{"compound": "TiHfSi", "space_group": "P6_3/mmc", "system": "+1.2% biaxial strain in the (0001) plane", "method": "PET-OMAD-S (machine-learned potential)", "volume [Å³/atom]": 16.6}
{"compound": "Hg3Zn3SeTe5", "space_group": "P3m1", "method": "MACE-MPA-0+D3(BJ) (machine-learned potential)", "volume [Å³/atom]": 30.9}
{"compound": "Ga6InAlN8", "space_group": "P-42m", "system": "+0.5% biaxial strain in the (001) plane", "method": "DFT-PBEsol", "lattice constant a [Å]": 4.567, "lattice constant c [Å]": 9.020, "density [g/cm³]": 5.933, "mean distance to the nearest neighbour [Å]": 1.947, "shortest distance from N to its first shell of neighbours [Å]": 1.898, "longest distance from N to its first shell of neighbours [Å]": 2.119}
{"compound": "lonsdaleite Ge", "expt.": "Ge (phase not stated): bulk modulus 77 GPa (powder, from equation-of-state fit, energy-dispersive X-ray diffraction)", "method": "Tersoff (force field)", "bulk modulus [GPa]": 76}
{"compound": "KTlAl2H8", "space_group": "Cmmm", "method": "DFT-HSE06", "calculated smallest direct gap [eV]": 3.227}
{"compound": "K2FeSn2O6", "space_group": "C2221", "method": "PBE+U", "volume [Å³/atom]": 19.7}
{"compound": "Sc2GeSb2Se7", "space_group": "P-3m1", "system": "+1.5% biaxial strain in the (0001) plane, other dimensions held", "method": "DFT (LDA)", "mean electron mass [m_e]": 0.24}
{"compound": "InGaZnO4", "space_group": "R3m", "system": "-1% uniaxial strain along [11-20]", "method": "DFT-PBEsol", "volume [Å³/atom]": 11.7}
{"compound": "AlGaB2N4", "space_group": "Amm2", "system": "+2% uniaxial strain along [001]", "method": "DFT-r2SCAN", "volume [Å³/atom]": 8.3}
{"compound": "TaVO5", "space_group": "I4mm", "system": "on the lattice of TaNbO5", "method": "DFT-HSE06", "calculated smallest direct gap [eV]": 1.153}
{"compound": "MgZnO2", "space_group": "Pmma", "system": "+1% biaxial strain in the (100) plane", "method": "PBE+D3(BJ)", "volume [Å³/atom]": 11.4}
{"compound": "ScGa3O6", "space_group": "P-3m1", "method": "MACE-MPA-0 (machine-learned potential)", "bulk modulus [GPa]": 174}
{"compound": "IrPt3Si4", "space_group": "Pm", "system": "-3% uniaxial strain along [001]", "method": "DFT-PBE", "volume [Å³/atom]": 14.9}
{"compound": "Ga3AlP3As", "space_group": "Cm", "method": "GFN1-xTB (tight binding)", "volume [Å³/atom]": 22.4}
{"compound": "ScGaN2", "space_group": "P4/mmm", "system": "on the lattice of ScInN2", "method": "DFT (LDA)", "bulk modulus [GPa]": 118}
{"compound": "TaNbMo2Co8", "space_group": "P3m1", "method": "DFT-PBEsol", "volume [Å³/atom]": 11.9}
{"compound": "Ba2LaSbS6", "space_group": "Fm-3m", "method": "DFT-PBE", "mean electron mass [m_e]": 0.30}
{"compound": "Ge2SSe", "space_group": "R-3m", "method": "PET-OMAD-S (machine-learned potential)", "volume [Å³/atom]": 20.2}
{"compound": "WS2", "system": "sheet, +1% biaxial strain in its plane", "method": "DFT-r2SCAN", "ionization energy [eV]": 5.84}
{"compound": "GaAl5P3As3", "space_group": "P3m1", "system": "+2% biaxial strain in the (0001) plane", "method": "PBE0@PBE", "calculated band gap [eV]": 2.65}
{"compound": "RuRhTi2", "space_group": "P4/mmm", "method": "PET-OMat-S (machine-learned potential)", "bulk modulus [GPa]": 190}
{"compound": "ZrTiO4", "space_group": "I-4m2", "method": "PET-OMat-S+D3(BJ) (machine-learned potential)", "volume [Å³/atom]": 12.9}
{"compound": "Sn2CGe", "space_group": "R3m", "method": "DFT-PBEsol", "density of states within about 0.2 eV of the Fermi level [states/eV per atom]": 0.200, "mean Fermi velocity [10⁵ m/s]": 4.360}
{"compound": "WReS4", "space_group": "P-6m2", "method": "DFT-PBE", "remark": "doubtful: it includes the strain energy of another functional's geometry", "energy of formation [eV/atom]": -0.59}